DFT results

Within PBEsol, WInO4 (space group I41/a) is found to have a density of states N(E) averaged over approximately E$_F$ ± 0.4 eV of 0.388 states/eV per atom.

Within WC, a 9R Cu(10$\bar{1}$1) slab (film thickness 10.8 Å) (remark: doubtful: it includes the strain energy of another functional's geometry) is found to have a specific surface energy of 1.7 J/m^2. When Cu (Fm-3m) is measured, the mean surface energy is 1.67 J/m².